DFT results

When Cd2GeSe4 in I-4 is calculated with r2SCAN+rVV10, the volume per atom is 26.4 Å³ per atom.
We ran DFT-r2SCAN on KSiH$_{3}$ in R3m and found that its magnetic moment is 0.00 μB per atom.
When MgRuRhBi in F-43m is calculated with DFT-r2SCAN, the magnetic moment is 0.00 μB per atom.
When CsH in P6/mmm is calculated with DFT-HSE06, the theoretical E$_{gap}$ is 1.72 eV. Experiment gives CsH (Fm-3m) a band gap of 4.4 eV (at zero pressure).
We ran r2SCAN+rVV10 on NaBiO$_{2}$ in Cc and found that its magnetic moment is 0.00 μB per atom.
We ran r2SCAN+U, with Gd³⁺ and U = 5 eV on GdZr4C4N in P4/nmm (U: 5, valence: 3) and found that its position of the highest occupied 4f level (r2SCAN+U) is -6.1 eV and its position of the lowest unoccupied 4f level (r2SCAN+U) is 5.4 eV.
We ran DFT-r2SCAN on Cu$_{2}$PtSe$_{6}$ in Pnnm and found that its volume per atom is 20.0 Å³ per atom.
We ran DFT-HSE06 on H$_{2}$Si$_{2}$CO$_{3}$ in P2$_{1}$ and found that its volume per atom is 11.7 Å³ per atom.